{"compound": "CuTa3", "space_group": "Pm-3n", "method": "TM", "electronic density of states near the Fermi level (within about 0.2 eV) [states/eV per atom]": 1.380}
{"compound": "Ag2ScSi2", "space_group": "I4/mmm", "system": "at the lattice parameters of EuAg2Si2", "method": "HSE06", "calculated band gap [eV]": 0.0}